First-principles data

orthorhombic ordered Ge0.25Si0.75O2 [Immm, No. 71] by DFT (LDA) (remark: doubtful: it includes the strain energy of another functional's geometry) -> formation energy -2.9 eV per atom
orthorhombic NiCuGe2 [Pnnm, No. 58] by RPBE -> formation energy -0.1 eV per atom
tetragonal CaMgNH [I-4m2, No. 119] by DFT-PBE -> formation energy -0.6 eV per atom
TaSiC2 [P63mc] by DFT-r2SCAN (remark: doubtful: it includes the strain energy of another functional's geometry) -> formation energy 0.0 eV per atom
hexagonal SiGa [P63/mmc, No. 194] by PET-OMAD-S (machine-learned potential) -> formation energy 0.3 eV per atom
cubic ordered Sn0.375Si0.625 [P-43m, No. 215] by PET-OMAD-S (machine-learned potential) -> formation energy 0.1 eV per atom
trigonal Hf2Ta2TiSe10 [P3m1, No. 156] by rev-vdW-DF2 -> formation energy -1.1 eV per atom
orthorhombic LaScO3 [Pnma] by DFT (LDA) -> formation energy -3.9 eV per atom
Hf2VTiO8 [P-4m2] by DFT-PBE (remark: doubtful: it includes the strain energy of another functional's geometry) -> formation energy -3.0 eV per atom
trigonal ZrWAlC [P-3m1, No. 164], ordered P3m1 structure with 17% unlike-atom pairs by DFT-r2SCAN -> formation energy -0.4 eV per atom
Cs2BaSnBr2Cl4 [I4/mmm] by DFT-PBEsol -> formation energy -1.8 eV per atom
Ca2HfRuO6 [I4/m] by MACE-MPA-0 (machine-learned potential) -> formation energy -2.7 eV per atom
monoclinic YAlN2 [C2, No. 5] by PET-OMat-S (machine-learned potential) -> formation energy -1.4 eV per atom
Ti4AlC2Sb [P-6m2] by DFT-r2SCAN (remark: doubtful: it includes the strain energy of another functional's geometry) -> formation energy -0.8 eV per atom
orthorhombic InBPSb [Pmm2, No. 25] by PET-OMAD-S (machine-learned potential) -> formation energy 0.2 eV per atom
VN [P63/mmc], started as P63/mmc by DFT-r2SCAN (remark: doubtful: it includes the strain energy of another functional's geometry) -> formation energy -1.3 eV per atom; vs experiment: VN (fcc, Fm-3m): formation enthalpy = -217.1 kJ/mol
rhombohedral Ta5Ti2C6Si [R3m, No. 160] by optB88-vdW (remark: doubtful: it includes the strain energy of another functional's geometry) -> formation energy -0.7 eV per atom
orthorhombic ordered Zr0.5Ti0.5Si [Pmm2, No. 25] by MACE-MPA-0 (machine-learned potential) -> formation energy -0.5 eV per atom
cubic Ba2SnTiO6 [Fm-3m, No. 225] by DFT-r2SCAN -> formation energy -3.0 eV per atom
rhombohedral AgGaSn2O6 [R3, No. 146] by DFT-PBE -> formation energy -1.3 eV per atom
orthorhombic W2Ta [Fmmm, No. 69] by DFT-PBE -> formation energy -0.1 eV per atom
MgZrCSe [P3m1] by DFT-PBE -> formation energy -0.2 eV per atom
trigonal Ga3N2Sb [P3m1, No. 156] by PET-MAD-S 1.6 (machine-learned potential) -> formation energy -0.3 eV per atom
trigonal Ge2ScGaTe5 [P3m1, No. 156] by rev-vdW-DF2 -> formation energy -0.4 eV per atom
Ge5SiN8 [I-4] by DFT-PBE (remark: doubtful: it includes the strain energy of another functional's geometry) -> formation energy -0.1 eV per atom
monoclinic cesium tetrabromomercurate(II) [P21, No. 4] by DFT (LDA) (remark: doubtful: it includes the strain energy of another functional's geometry) -> formation energy -1.5 eV per atom
1T-PtSe2 [P-3m1] by r2SCAN+rVV10 (remark: doubtful: it relaxed to a cell whose proportions differ from the given one's by over 8%) -> formation energy -0.4 eV per atom
trigonal KBa2Nb3O9 [P-3m1, No. 164] by MS2 (remark: doubtful: it includes the strain energy of another functional's geometry) -> formation energy -3.0 eV per atom
trigonal PtNiSi3 [P3m1, No. 156] by PET-OMat-S (machine-learned potential) -> formation energy -0.3 eV per atom
monoclinic Ga2B2AsSb3 [Pm, No. 6] by DFT-r2SCAN -> formation energy 0.3 eV per atom
monoclinic Cd6Se3TeS2 [P2, No. 3] by DFT-r2SCAN -> formation energy -0.6 eV per atom
tetragonal MgLa2TiO6 [P4/mmm, No. 123] by MACE-MPA-0 (machine-learned potential) -> formation energy -3.3 eV per atom